Computed values

We ran DFT-r2SCAN on Zr₂BiSb₂ (P4/mbm, no. 127) and found that its average Bader charge of Zr is 1.41 e, its average Bader charge of Bi is -0.60 e and its average Bader charge of Sb is -1.11 e.
We ran r²SCAN+U on Rb₂Co₃AcF₁₂ (R3̄, no. 148) and found that its Co quadrupolar coupling constant C_Q (absolute value) is 99.1 MHz, its highest ν_NQR(Co) is 20.5 MHz, its V_zz at the Ac nucleus is 37.3 ×10²¹ V/m² and its (V_xx − V_yy)/V_zz at the Ac site is 0.00.